Simulation summary

Within r²SCAN, W_Al at the Σ5 (310)[001] STGB in L1₂ Al3Sc (energetically preferred site, 1.06 nm² of boundary area per solute atom) is found to have a d_min(W-Al) at the W solute of 2.58 Å, a d_min(W-Sc) at the W solute of 3.05 Å, a Bader charge on the W solute atom of -3.94 e and a volume of the Voronoi polyhedron around the W solute of 15.8 Å³. W replacing Al at the (112)[1-10] STGB in θ-CuAl2 (energetically preferred site, 0.83 nm² of boundary area per solute atom) was studied in r²SCAN, where its d_min(W-Al) at the W solute equals 2.67 Å, its d_min(W-Cu) at the W solute equals 2.76 Å and its volume of the Voronoi polyhedron around the W solute equals 15.4 Å³.